diamond-cubic germanium, nearest-neighbor F(i)–O(i) pair, at the measured lattice, charge -1, atom: Ge with 1 O at 1.79 Å, 1 F at 2.13 Å and 3 Ge at 2.42 to 2.48 Å, 1.8 Å from the defect by r2SCAN ΔSCF (remark: such values missed their lab check; one k-point can split like atoms by about 0.3 eV; it made Ge-O's shifts about four times too small) → Ge 2p binding energy shift with respect to the pristine bulk -0.07 eV